Computed values

formula & system & method & remark & log10[uptake rate on W(110) / uptake rate on Si$_{3}$N$_{4}$] at 150 °C \\
\hline
clean W(110) vs. a-Si$_{3}$N$_{4}$, σ(NH$_{2}$) = 4.3 nm⁻², σ(NH) = 4.3 nm⁻² & initial uptake of tetrakis(dimethylamido)hafnium after the inhibitor trimethoxy(propyl)silane (100 Pa; a layer with a one-molecule gap in each cell wherever it stays), precursor at 10 Pa & transition-state theory on rev-vdW-DF2//r²SCAN+rVV10 (no better than guessing on published processes) & this method missed its lab check on sticking probabilities; first steps on ideal surfaces, not a film's selectivity; one patch of a glass that a learned potential made; the slab has a lower form; this approach missed its lab check on selectivity & 3.5 \\